DFT results

formula, space group, case, method, remark, result
Mo2 N1, I4_1/amd, "randomly placed Mo vacancies, c = 6.2/100 per lattice site, or 9% relative to Mo sites only", DFT (PBEsol), "the perfect host distorts too; even the perfect host changes shape in PBEsol, so it may not keep this structure", typical N–N NN distance 2.78 angstrom; typical nearest-neighbor distance from N to Mo 2.06 angstrom; typical Mo–Mo NN distance 2.72 angstrom
a-W60N15O25, -, amorphized by a melt-quench cycle, DFT (PBEsol), "its elements have begun to separate, so it may depend on the cell's size; a learned potential made the glass", characteristic distance from N to its nearest N neighbour 2.91 angstrom; typical distance from N to its nearest O neighbor 2.62 angstrom; typical distance from N to its nearest W neighbor 1.99 angstrom; characteristic distance from O to its nearest O neighbour 2.52 angstrom; typical distance from O to its nearest W neighbor 1.97 angstrom; characteristic distance from W to its nearest W neighbour 2.62 angstrom
Ni1 Si1, Pnma, "randomly placed interstitial N atoms, defect-to-lattice-site ratio 12.0:100", DFT (PBEsol), "a cell changed shape, which a film might not allow", typical N–N NN distance 3.44 angstrom; typical nearest-neighbor distance from N to Ni 1.93 angstrom; typical nearest-neighbor distance from N to Si 1.74 angstrom; typical Ni–Ni NN distance 2.57 angstrom; typical nearest-neighbor distance from Ni to Si 2.26 angstrom; typical Si–Si NN distance 2.66 angstrom
MoSi2, I4/mmm, "randomly placed interstitial N atoms, 3.2 per 100 lattice sites", DFT (PBEsol), -, typical N–N NN distance 5.04 angstrom; typical nearest-neighbor distance from N to Mo 2.05 angstrom; typical nearest-neighbor distance from N to Si 1.76 angstrom; typical Mo–Mo NN distance 3.17 angstrom; typical nearest-neighbor distance from Mo to Si 2.55 angstrom; typical Si–Si NN distance 2.58 angstrom
Ir, Fm-3m, "randomly placed interstitial N atoms, defect-to-lattice-site ratio 5.8:100", DFT (PBEsol), -, typical N–N NN distance 4.38 angstrom; typical nearest-neighbor distance from N to Ir 1.92 angstrom; typical Ir–Ir NN distance 2.60 angstrom
Al, Fm-3m, "randomly placed interstitial N atoms, 5.8 per 100 lattice sites", DFT (PBEsol), -, typical N–N NN distance 4.66 angstrom; typical nearest-neighbor distance from N to Al 1.86 angstrom; typical Al–Al NN distance 2.79 angstrom
C1 Ta1, Fm-3m, "randomly placed N atoms on C sites, c = 5.8/100 per lattice site, or 12% relative to C sites only", DFT (PBEsol), -, typical N–N NN distance 3.10 angstrom; typical nearest-neighbor distance from N to C 3.11 angstrom; typical nearest-neighbor distance from N to Ta 2.22 angstrom; typical C–C NN distance 3.12 angstrom; typical nearest-neighbor distance from C to Ta 2.19 angstrom; typical Ta–Ta NN distance 3.08 angstrom
Co1 Si1, P2_13, "randomly placed interstitial N atoms, defect-to-lattice-site ratio 6.2:100", DFT (PBEsol), -, typical N–N NN distance 3.19 angstrom; typical nearest-neighbor distance from N to Co 1.83 angstrom; typical nearest-neighbor distance from N to Si 1.72 angstrom; typical Co–Co NN distance 2.65 angstrom; typical nearest-neighbor distance from Co to Si 2.28 angstrom; typical Si–Si NN distance 2.64 angstrom
Ni1 Si2, Fm-3m, "randomly placed interstitial N atoms, defect-to-lattice-site ratio 12.1:100", DFT (PBEsol), not fully relaxed, typical N–N NN distance 2.91 angstrom; typical nearest-neighbor distance from N to Ni 1.91 angstrom; typical nearest-neighbor distance from N to Si 1.71 angstrom; typical Ni–Ni NN distance 3.61 angstrom; typical nearest-neighbor distance from Ni to Si 2.27 angstrom; typical Si–Si NN distance 2.53 angstrom
W, Im-3m, "randomly placed interstitial N atoms, 3.0 per 100 lattice sites", DFT (PBEsol), -, typical N–N NN distance 4.43 angstrom; typical nearest-neighbor distance from N to W 1.93 angstrom; typical W–W NN distance 2.70 angstrom